Calculated properties

La2BiAsO4Te2 (space group Amm2) was studied in HSE06 hybrid DFT, where its theoretical lowest direct bandgap equals 1.244 eV.

Within HSE06 hybrid DFT, hafnium oxide (HfO₂) (space group I4₁/amd) (fixed AmO₂ cell) is found to have a theoretical lowest direct bandgap of 5.624 eV. Experiment gives unstrained HfO2 (phase not stated) a smallest direct gap of 5.9 eV.

Ba2 Cl2 P1 Tl1 (space group P-6m2) was studied in GLLB-SC, where its theoretical lowest direct bandgap equals 2.034 eV.

Within GW (G0W0 from PBE), Al3 Ga2 In1 N6 (space group P3m1) is found to have a theoretical lowest direct bandgap of 2.326 eV.

Within HSE06+D3, C6 Cl2 N2 S4 (space group P2₁/c) (under biaxial strain of +2.4% in the (001) plane) is found to have a theoretical lowest direct bandgap of 1.603 eV and a mh* (harmonic average over directions) of 4.306 mₑ.

Within revTPSS, sodium tellurate (Na₂TeO₄) (space group Cmcm) is found to have a theoretical lowest direct bandgap of 2.541 eV.

Pb2 S3 Te1 Zn2 (space group R3m) (fixed Pb₂Cd₂S₃Te cell) was studied in HSE06 hybrid DFT, where its theoretical lowest direct bandgap equals 1.608 eV.

Au1 Li2 S2 Se2 Ta1 (space group Fmm2) was studied in r2SCAN0, where its theoretical lowest direct bandgap equals 2.885 eV.

Within GGA-PBEsol, Co1 H6 Na1 Rb2 (space group P-3m1) is found to have a theoretical lowest direct bandgap of 1.859 eV.

Ge1 Mg6 O8 (space group Fm-3m) (under biaxial strain of -1.6% in the (001) plane) was studied in BLYP, where its theoretical lowest direct bandgap equals 4.743 eV.

enstatite (magnesium metasilicate) (shear strain of +1.5% between the [010] and [001] directions) was studied in PBEsol+D3(BJ), where its theoretical lowest direct bandgap equals 4.704 eV. Experiment gives unstrained MgSiO3 (enstatite, Pbca) a band gap of 8.8 eV (300 K, normal-incidence specular reflectance).

Sn3Si2GeN8 (space group Cm) (at 2.5 GPa) was studied in DD-RSH-CAM, where its theoretical lowest direct bandgap equals 2.832 eV.

Al3 As3 In2 Sb2 (space group Imm2) was studied in TPSSh, where its theoretical lowest direct bandgap equals 0.985 eV.

La3Al15Hf5O37 (space group Cc) was studied in HISS (remark: doubtful: the cells may differ in a second way, such as a distortion that only some of them made, so their differences needn't come from the stated change), where its theoretical lowest direct bandgap equals 6.589 eV.

magnesium acetylide (MgC₂) (space group P4₂/mnm) (under biaxial strain of +1.6% in the (001) plane) was studied in r2SCAN meta-GGA, where its theoretical lowest direct bandgap equals 3.291 eV.

Zn3SSeTe (space group Imm2) was studied in r2SCAN meta-GGA, where its theoretical lowest direct bandgap equals 1.616 eV.

Within r2SCAN meta-GGA, Br2 Cl4 Hf1 Rb2 (space group C2/m) is found to have a theoretical lowest direct bandgap of 4.067 eV.

As1 Br1 C1 (space group R3m) (under biaxial strain of -0.5% in the (0001) plane) was studied in rVV10, where its theoretical lowest direct bandgap equals 2.586 eV.

Cs4 Cu1 K1 O2 Te1 (space group P4/mmm) was studied in SCAN+rVV10, where its theoretical lowest direct bandgap equals 0.957 eV.

rock-salt cadmium oxide was studied in HSE03, where its theoretical lowest direct bandgap equals 1.942 eV. As measured, it has a smallest direct gap of 2.28 eV.

Within HSE06 hybrid DFT, Ge1 Li4 S6 Si1 (space group Cm) (+3% (001) biaxial strain, out-of-plane dimension fixed) is found to have a theoretical lowest direct bandgap of 2.402 eV, a ΔE vs. the undeformed cell of 8.901 meV/atom and an average in-plane normal stress (+ tensile, − compressive) of 2.340 GPa.

Ga6 In1 N7 (space group R3) was studied in HISS, where its theoretical lowest direct bandgap equals 3.327 eV and its mh* (harmonic average over directions) equals 0.422 mₑ.

SnSi3Sb4S4 (space group P1) was studied in M06-HF, where its theoretical lowest direct bandgap equals 5.392 eV.

Within HSE12s, B2Al2NP3 (space group P3m1) is found to have a theoretical lowest direct bandgap of 0.440 eV.